Computed values

Calculations on V3MoO6 in Ia-3 with r2SCAN+U yield an energy of formation of -2.4 eV per atom.